compound	space group	system	theory	result
Pd3Pt4Al	No. 139	-	r²SCAN+rVV10	density 15.94 g/cm3; energy relative to competing phases 3 meV atom⁻¹; energy of cohesion 5.57 eV/atom; electronic density of states at the Fermi level N(E_F) 1.08 per eV per atom
AuTi5N4	No. 194	(0001) slab	DFT (r2SCAN)	surface energy 1.90 J/m2
Ba2Y2O5	No. 12	Ni_i	r²SCAN, against HSE06's band edges	donor ionization energy ΔE_D from the conduction band edge 1.08 eV; distance of the deepest charge transition level from the closer band edge 1.85 eV
Th4Ru7Sb6	No. 229	-	DFT (r2SCAN)	average volume per atom 20.6 Å³ per atom
SrPbGeO4	No. 19	Vac_O^×	hybrid DFT (HSE06)	change in net magnetic moment per vacancy 0.00 μ_B
Ag3SiTe4	No. 121	-	r²SCAN+rVV10	modulus of elasticity in shear 9 GPa; Young's modulus 25 GPa
HoRuSi2	No. 11	-	DFT (r2SCAN)	density 7.67 g/cm3; energy relative to competing phases 9 meV atom⁻¹; electronic density of states at the Fermi level N(E_F) 0.38 per eV per atom
Fe2Co3Al	No. 65	(131) slab	DFT (r2SCAN)	surface energy 2.61 J/m2
Ba2ZnGa	No. 11	F_i	DFT (r2SCAN)	binding energy of an extra fluorine atom to the host lattice 5.56 eV; partial atomic volume of a single added F atom 13.6 Å^3; ΔM_tot of the cell on adding one F atom -0.64 μ_B
TiAuAl2	No. 123	-	DFT (r2SCAN)	E_surf for the lowest-energy termination of the most easily formed face 1.56 J/m2; work function Φ for the most stable facet and termination 4.50 eV
ScPd2Ga	No. 225	(110) slab	learned potential, on a structure that it relaxed and DFT didn't	ΔE_C* (MLFF energy and relaxation, not DFT-relaxed) 2.53 eV
LaSbS	Pnma	-	DFT (r2SCAN)	modulus of elasticity in shear 45 GPa; Young's modulus 111 GPa